When Ge5Te7 (C2/m) is calculated with r2SCAN+rVV10, the D<sub>calc</sub> is 6.07 g/cm^3, the energy relative to competing phases is 94 meV per atom, the energy of cohesion is 3.12 eV atom⁻¹ and the Fermi-level density of states is 0.35 per eV per atom.
When SnGe<sub>2</sub>O<sub>6</sub> (Ibam) is calculated with r2SCAN meta-GGA, the D<sub>calc</sub> is 4.01 g/cm^3, the energy relative to competing phases is 198 meV per atom and the energy of cohesion is 4.76 eV atom⁻¹.
We ran r2SCAN meta-GGA on Bi<sub>3</sub>AlO<sub>6</sub> (Cmc2<sub>1</sub>) and found that its D<sub>calc</sub> is 8.32 g/cm^3, its energy relative to competing phases is 85 meV per atom and its energy of cohesion is 4.46 eV atom⁻¹.
Experimentally, CaGa2As2 (trigonal) has a density of 4.793 g/cm³ (200 K, calculated from X-ray cell). We ran r2SCAN meta-GGA on CaGa2As2 (R-3m) and found that its D<sub>calc</sub> is 4.77 g/cm^3, its energy relative to competing phases is -21 meV per atom and its energy of cohesion is 3.48 eV atom⁻¹.
When CaMgS<sub>2</sub> (R-3m) is calculated with r2SCAN+rVV10, the D<sub>calc</sub> is 2.66 g/cm^3, the energy relative to competing phases is 27 meV per atom and the energy of cohesion is 4.61 eV atom⁻¹.
When Sc<sub>15</sub>In<sub>16</sub>VS<sub>48</sub> (P1) is calculated with DFT-LDA, the D<sub>calc</sub> is 3.88 g/cm^3 and the energy relative to competing phases is 78 meV per atom.
We ran r2SCAN meta-GGA on Fe3Co4Ge (Im-3m) and found that its D<sub>calc</sub> is 8.54 g/cm^3, its energy relative to competing phases is 16 meV per atom, its energy of cohesion is 4.79 eV atom⁻¹ and its Fermi-level density of states is 0.27 per eV per atom.
In the lab, Ni3(AsO4)2 (P21/c) shows a density of 5.388 g/cm³ (xanthiosite, X-ray density). We ran r2SCAN+U on monoclinic Ni<sub>3</sub>(AsO<sub>4</sub>)<sub>2</sub> and found that its D<sub>calc</sub> is 5.35 g/cm^3 and its energy relative to competing phases is -23 meV per atom.